Simulation summary

DFT-PBE gives a freestanding sheet of HfSeTe (two layers, turned 180°, Te over Te) (remark: doubtful) a workfunction of 4.81 eV. DFT (LDA) predicts that a freestanding sheet of Cr2Se2Te (two layers, turned 180°, Te over Se) (remark: doubtful) has a workfunction of 5.37 eV. DFT (LDA) predicts that a sheet of TiTe2 (two layers, parallel, Te over Te) has a workfunction of 5.06 eV. PBE+D3(BJ) gives a sheet of TiS2 (two layers, turned 180°, S over S) a workfunction of 5.83 eV. r2SCAN+D3(BJ) predicts that a freestanding sheet of gallium antimonide (two layers, parallel, Sb over Sb) has a workfunction of 4.44 eV. rev-vdW-DF2 gives a freestanding sheet of niobium diselenide (two layers, turned 180°, Se over a hollow) a workfunction of 5.77 eV. TPSS gives a freestanding sheet of GST124 (two layers, parallel, Te over Sb) (remark: doubtful) a workfunction of 4.13 eV. DFT-PBE predicts that a sheet of NbSSe (two layers, turned 180°, Se over S) (remark: doubtful) has a workfunction of 5.77 eV. PBE+D3(BJ) predicts that a freestanding sheet of tantalum disulfide (two layers, turned 180°, S over S) has a workfunction of 5.92 eV. rev-vdW-DF2 gives a freestanding sheet of MgSiS3 (two layers, parallel, S over Si) (remark: doubtful) a workfunction of 5.13 eV. PBE+D3(BJ) predicts that a sheet of ZrTe2 (two layers, parallel, Te over Te) has a workfunction of 4.85 eV. DFT (LDA) predicts that a freestanding sheet of titanium diselenide (two layers, parallel, Se over a deeper Se) has a workfunction of 5.56 eV. r2SCAN+rVV10 predicts that a freestanding sheet of niobium disulfide (two layers, turned 180°, S over a hollow) has a workfunction of 6.27 eV. PBE+D3 gives a freestanding sheet of AuInSe2 (remark: doubtful) a workfunction of 4.26 eV. PBE+D3(BJ) gives a freestanding sheet of VTeSe (two layers, turned 180°, Se over a hollow) (remark: doubtful) a workfunction of 4.74 eV. DFT (LDA) gives a freestanding sheet of PbGeSe2Te (two layers, parallel, Se over Pb) (remark: doubtful) a workfunction of 5.95 eV.